First-principles data

According to PBEsol, a Sn₂GePb(112̄0) slab (P3m1, trigonal) (4.5 Å film) has a mean distance to the nearest neighbour of 2.704 Å, a distance between the film's outermost nuclei of 3.276 Å and a shortest distance between two atoms of 2.635 Å.
According to r2SCAN, an InTa₄Te₄Se₄(001) slab (F4̄3m, cubic) (11.0 Å film) has a calculated band gap of 0.00 eV.
According to PBE, SnTiPb₂O₆ (I4mm, tetragonal) has a lattice constant a of 5.484 Å and a lattice constant c of 9.912 Å.
According to HSE06, VHf₃N₄ (Cmmm, orthorhombic) has a net magnetic moment of 0.23 μB per atom.
At the LDA+U level, an As-on-O substitution (AsO) in Ag₆CuLiO₄ (C2, monoclinic) (1 in 8) shows a calculated gap between filled and empty levels of 0.000 eV.
According to PBE, a CoFeB₂(010) slab (Pmc2₁, orthorhombic) (3.9 Å film) has a surface energy of 2.77 J/m².
According to PBEsol, SnSi5C6 (P3m1) has a formation energy of 0.00 eV per atom.
According to PET-OMAD-S (machine-learned potential), a neutral Ga-on-As antisite (GaAs) in GaAlAsBi (R3m, rhombohedral) (28-atom cell, from the pure elements) has a formation energy of 1.21 eV.
According to rev-vdW-DF2, a nanosheet of PtTe (R3̄m, rhombohedral) (3 layers) has a work function of 4.77 eV.
At the PBE level, a GaInSb₂(112̄0) slab (P3m1, trigonal) (6.7 Å film) shows a calculated smallest direct gap of 0.952 eV. In the lab, bulk Ga0.5In0.5Sb (alloy, F-43m) shows a band gap of 0.43 eV.
According to LDA, N substituting for O (site 3 of 3) in TlVO3 (Pbcm) (1 in 24) has a calculated widest gap near the Fermi level of 1.489 eV and a calculated gap between filled and empty levels of 0.319 eV.
According to MACE-MPA-0 (machine-learned potential), a MoWSi₄(100) slab (C2/m, monoclinic) (15.8 Å film) has a surface energy of 2.22 J/m².
According to PET-MAD-S 1.6 (machine-learned potential), a Br-on-Se substitution (BrSe) in Pt₂S₂SeTe (Pm, monoclinic) (1 in 4) (remark: doubtful: it includes the strain energy of another functional's geometry) has a substitution energy of 0.53 eV.
According to PBEsol, a (010) film of WRuO4 (about 14 Å thick ({110} on the underlying tetragonal axes), with S for the outermost O) has a density of states within about 0.2 eV of the Fermi level of 0.494 states/eV per atom.
According to SevenNet-0+D3(BJ) (machine-learned potential), a nanosheet of CdPSe₃ (R3̄, rhombohedral) (2 layers) has a cleavage energy of 0.33 J/m².
At the r2SCAN level, Sb substituting for Si (site 1 of 2) in Mg4SnGeSi2N8 (P1) (1 in 4) shows a lattice constant a of 5.177 Å, a lattice constant b of 5.651 Å, a lattice constant c of 6.630 Å, a mean distance from the doped site to its 4 nearest neighbours of 2.085 Å and a change in volume per atom of 4.065 %.
According to LDA, a neutral As-on-Ga antisite (next to 1 As and 3 P) in In4Ga2P3As3 (P1) (24-atom cell, from the pure elements) (remark: doubtful: it includes the strain energy of another functional's geometry) has a formation energy of 1.67 eV.
At the rev-vdW-DF2 level, a sheet of Nb2CS2 (R-3m) (3 layers) shows a calculated band gap of 0.00 eV. In the lab, bulk Nb2CS2 (MXene) shows a band gap of 0 eV (a metal, no gap).
At the HSE06@PBE level, HZO (I4̄m2, tetragonal) shows a calculated band gap of 5.99 eV.
At the PBEsol level, neutral interstitial C (Cᵢ) in ZrHf₄N₅ (R3̄m, rhombohedral) (30-atom cell) shows a largest shift of a host atom of 1.310 Å.
According to LDA, a CoIr(112̄0) slab (R3̄m, rhombohedral) (7.8 Å film) has a mean distance to the nearest neighbour of 2.465 Å, a distance between the film's outermost nuclei of 6.394 Å and a shortest distance between two atoms of 2.420 Å.
At the AM05 level, a Mn-on-W substitution (MnW) in MoWGe₂Si₂ (P4mm, tetragonal) (1 in 4) (remark: doubtful: it includes the strain energy of another functional's geometry) shows a substitution energy of 0.36 eV.
At the PET-OMat-S+D3(BJ) (machine-learned potential) level, ZnMg₂Cl₆ (C2/m, monoclinic) shows a shear modulus (Hill average) of 14.66 GPa and a Young's modulus (Hill average) of 37.06 GPa.
At the revTPSS level, B20 BeAu shows a density of states within about 0.4 eV of the Fermi level of 0.234 states/eV per atom.